Computed values

NbNiGe (space group I4/mmm), Sb substituting for Ge, 1 in 10 by r2SCAN+SOC -> density of states within about 0.4 eV of the Fermi level 0.618 states/eV per atom
Co₃SiGe₃ (space group #8) by SG4 (remark: doubtful: the cell and its end members may not have kept one structure) -> energy of mixing from Co3Ge4 and Co3Si4 in the C2/m structure 5.373 meV/atom
Ag₂Cu₄Al (space group #160), (112̄0) facet, 4.1 Å film by DFT-r2SCAN -> calculated band gap 0.00 eV
rutile MoO₂ by DFT (LDA) -> density of states within about 0.2 eV of the Fermi level 0.850 states/eV per atom, spin polarisation near the Fermi level 31.35 %, largest spin moment on one atom 1.263 μB
Cs₃MnF₇ (space group #127) by PBEsol+U -> calculated widest gap near the Fermi level 2.065 eV, calculated gap between filled and empty levels 2.065 eV
Y₆As₂PS₃ (space group #2), Br_S (site 2 of 2), 1 in 9 by DFT (LDA) -> density of states within about 0.4 eV of the Fermi level 0.337 states/eV per atom
Ga₅Al₃As₄Sb₄ (space group #8) by PET-OMat-S (machine-learned potential) -> shear modulus (Hill average) 32.40 GPa, Young's modulus (Hill average) 80.67 GPa, Poisson's ratio (Hill average) 0.245, Vickers hardness (empirical estimate) 4.893 GPa
InAl₂As₃ (space group #9), Ti_Al (site 1 of 2), 1 in 12 by DFT-HSE06 -> substitution energy 0.47 eV
Cu₂Al₂TeSeS₂ (space group #1) by HSE12 (remark: doubtful: it includes the strain energy of another functional's geometry) -> energy of mixing from CuAlSeS and CuAlTeS in the P-4 structure 6.508 meV/atom
MgZr3N (space group Pm-3m), neutral N vacancy, 35-atom cell, from the pure elements by PET-MAD-S 1.6 (machine-learned potential) -> formation energy 5.11 eV
PtS₂ (space group #227), V_S×, 24-atom cell, S-rich by DFT-r2SCAN -> formation energy 2.09 eV
Ge₄S₂SeTe (space group #160), (112̄0) facet, 7.8 Å film by r2SCAN+SOC (remark: doubtful: it includes the strain energy of another functional's geometry) -> surface energy 0.16 J/m2
Zr₂AuAg (space group #99), (110) facet, 9.8 Å film by r2SCAN+SOC -> work function 4.19 eV
SrCu₃O₄ (space group #65) by DFT-r2SCAN (remark: doubtful) -> density of states within about 0.4 eV of the Fermi level 0.365 states/eV per atom
TiNi₃Al₄ (space group #139), (100) facet, 9.7 Å film by r2SCAN+rVV10 -> density of states within about 0.2 eV of the Fermi level 0.581 states/eV per atom, spin polarisation near the Fermi level 5.75 %, largest spin moment on one atom 1.260 μB
Gd₂CuO₄ (space group #139), (100) facet, 7.7 Å film by HSEsol -> magnetic moment 1.97 μB/atom
B2 VRu (space group Pm-3m), Sb substituting for V, 1 in 16 by DFT-r2SCAN (remark: doubtful: the cells may be in different spin or electronic states, so their differences needn't come from the stated change) -> lattice constant a 3.012 Å, mean distance from the doped site to its 8 nearest neighbours 2.662 Å, change in volume per atom 2.632 %
Zr₃PdCu₂Al₃ (space group #189), Ag_Cu, 1 in 12 by DFT-HSE06 -> density of states within about 0.4 eV of the Fermi level 0.411 states/eV per atom
HfZr₂Fe₄Co₅ (space group #1) by DFT-r2SCAN -> calculated band gap 0.00 eV
Ti₆PdSb (space group #200) by PET-OMat-S (machine-learned potential) -> bulk modulus 124 GPa
CdAl₄P₄Se (space group #160), V_P× (site 3 of 4), 40-atom cell, from the pure elements by DFT-r2SCAN -> formation energy 4.58 eV
La₃UAs₄ (space group #221) by DFT-r2SCAN -> formation energy -1.67 eV/atom
CsCl-type RuSi, Pb_Ru, 25% Pb by PBEsol+DMFT -> largest lasting moment of a d shell in the paramagnet 0.106 μB, largest instantaneous moment of a d shell 1.458 μB
Sc₃Zr₂Co₂ (space group #12), (001) facet, 22.3 Å film by DFT-PBEsol -> surface energy 1.56 J/m2